Calculated properties

With ωB97X-D3(BJ), we obtain for gaseous AlMe2(hfac)⁺ (doublet, cation of: (hexafluoroacetylacetonato)dimethylaluminium) a zero-point energy of 3.785 eV.
With ωB97X-D3(BJ), we obtain for gaseous CrO2(NH2)2 (name: diamidodioxochromium) (remark: a structure keeps a stray imaginary mode) a zero-point energy of 1.579 eV.
Calculations on gaseous Cu(allyl)2⁺ (singlet, cation of: bis(allyl)copper) with ωB97X-D3(BJ) yield a zero-point energy of 3.889 eV.
With ωB97X-D3(BJ), we obtain for gaseous SiMeI3⁺ (doublet, rearranged, cation of: triiodo(methyl)silane) a zero-point energy of 1.101 eV, a lowest harmonic wavenumber of 67 cm-1 and a highest harmonic wavenumber of 3172 cm-1.
With ωB97X-D3(BJ), we obtain for gaseous Ir(C5Me5)(CO)⁻ (doublet, anion of: carbonyl(pentamethylcyclopentadienyl)iridium) a zero-point energy of 6.248 eV.
With ωB97X-D3(BJ), we obtain for gaseous SnCl4(PH3) (name: tetrachloro(phosphine)tin) a zero-point energy of 0.877 eV.
Calculations on gaseous IrMe(CO)3⁻ (doublet, anion of: tricarbonyl(methyl)iridium) with ωB97X-D3(BJ) yield a zero-point energy of 1.643 eV.
Calculations on gaseous PtOBr2 (name: dibromooxoplatinum) with ωB97X-D3(BJ) (remark: a ground state's spin is unsure) yield a zero-point energy of 0.104 eV.
With ωB97X-D3(BJ), we obtain for gaseous SiH2(NiPr2)⁻ (singlet, anion of: (diisopropylamido)dihydridosilicon) a zero-point energy of 5.702 eV.
Calculations on gaseous GaCl3(SMe2) (name: trichloro(dimethyl sulfide)gallium) with ωB97X-D3(BJ) yield a zero-point energy of 2.249 eV.
With ωB97X-D3(BJ), we obtain for gaseous Al(OiPr)2⁻ (singlet, anion of: diisopropoxoaluminium) a zero-point energy of 5.330 eV.
With ωB97X-D3(BJ), we obtain for gaseous La(vinyl)Cl2 (name: dichloro(vinyl)lanthanum) a zero-point energy of 1.145 eV, a lowest harmonic wavenumber of 39 cm-1 and a highest harmonic wavenumber of 3184 cm-1.
Calculations on gaseous SiBrI⁺ (doublet, cation of: bromoiodosilylene) with ωB97X-D3(BJ) yield a zero-point energy of 0.064 eV.
With ωB97X-D3(BJ), we obtain for gaseous Ir(C5Me5)(C2H4)⁻ (doublet, anion of: (ethylene)(pentamethylcyclopentadienyl)iridium) a zero-point energy of 7.444 eV.
Calculations on gaseous GeCl2(NH2)2⁺ (doublet, cation of: diaminodichlorogermane) with ωB97X-D3(BJ) yield a zero-point energy of 1.477 eV.
With ωB97X-D3(BJ), we obtain for gaseous Ru(CO)(PH3)⁺ (doublet, cation of: carbonyl(phosphine)ruthenium) a zero-point energy of 1.004 eV, a lowest harmonic wavenumber of 72 cm-1 and a highest harmonic wavenumber of 2537 cm-1.
With ωB97X-D3(BJ), we obtain for gaseous ScCl3(SMe2)⁻ (doublet, anion of: trichloro(dimethyl sulfide)scandium) a zero-point energy of 2.202 eV.
Calculations on gaseous AlMe2(iPr)⁺ (doublet, cation of: isopropyldimethylaluminium) with ωB97X-D3(BJ) yield a zero-point energy of 4.437 eV.
Calculations on gaseous ZnMe(NiPr2) (name: (diisopropylamido)(methyl)zinc) with ωB97X-D3(BJ) yield a zero-point energy of 6.280 eV.
With ωB97X-D3(BJ), we obtain for gaseous CdF2⁺ (doublet, cation of: cadmium difluoride) a zero-point energy of 0.060 eV.
Calculations on gaseous Hf(NMe2)3(OH)⁻ (doublet, anion of: tris(dimethylamido)(hydroxo)hafnium) with ωB97X-D3(BJ) (remark: more diffuse functions might bind the anion more; the ion is at best metastable) yield a zero-point energy of 6.963 eV.
Calculations on gaseous ZnI2 (name: zinc diiodide) with ωB97X-D3(BJ) yield a zero-point energy of 0.041 eV.
Calculations on gaseous CoOI2 (name: diiodooxocobalt) with ωB97X-D3(BJ) (remark: a ground state's spin is unsure) yield a zero-point energy of 0.094 eV.
With ωB97X-D3(BJ), we obtain for gaseous ReO2(OH)⁺ (doublet, cation of: hydroxodioxorhenium) a zero-point energy of 0.526 eV, a lowest harmonic wavenumber of 148 cm-1 and a highest harmonic wavenumber of 3780 cm-1.